We ran DFT-r2SCAN on yttrium interstitial in amorphous SiOCN with 11% hydrogen (for q = +3, averaged over cells with only the lowest-energy site of each counted) (remark: this method missed its lab check; the glass is a bond-switching model) and found that its nearest-neighbor distance of Y is 2.20 Å.